Computed values

* N on C's site with added H near the interface of nitrided SiO2 on the polar faces of 4H-SiC, 3.8 Å into the 4H-SiC from interface 1, the Si face, (0001), of 4H-SiC against nitrided SiO2: TASK (remark: one site in one model; a metastable level in HSE06; its depth differs with its charge; the same calculation in HSE06 missed its lab check) defect level (+2/+1) above EV of 4H-SiC 1.83 eV, defect level (+1/0) above EV of 4H-SiC 0.34 eV